silicon (111) capped with OH, one group per top silicon atom, recoil ejection of Si from the surface, outward normal kick of 13.62 eV, Si site with 4 Si-Si bonds to the surface, 2.92 Å down from the uppermost atom, 1.15 nm² surface cell at 0 K, one trajectory | r2SCAN molecular dynamics | rise of the Si (at 52.84 fs): 3.56 Å | rise of the Si (at 64.84 fs): 4.04 Å | rise of the Si (at 79.84 fs): 4.53 Å | rise of the Si (at 97.84 fs): 5.01 Å | rise of the Si (at 120.34 fs): 5.51 Å